DFT results

[DFT (r2SCAN)] Ni6BSn2 (space group #225), neutral missing nickel atom (v_Ni), relative to the pure elements, supercell of 36 atoms: formation energy = 0.79 eV
[r²SCAN+SOC] Nb-Mo-Ni-Al compound NbMoNi2Al4 (space group #115), neutral missing molybdenum atom (v_Mo), relative to the pure elements, supercell of 32 atoms: formation energy = 0.81 eV
[r²SCAN+rVV10] KCr5Se8 (space group C2/m), neutral Se interstitial, 28-atom cell, from the pure elements (remark: doubtful: it includes the strain energy of another functional's geometry): formation energy = 1.79 eV
[DFT (LDA)] MgLa2Y (space group C2/m), neutral La vacancy (13-fold site), 32-atom cell, from the pure elements (remark: doubtful: it includes the strain energy of another functional's geometry): formation energy = 1.94 eV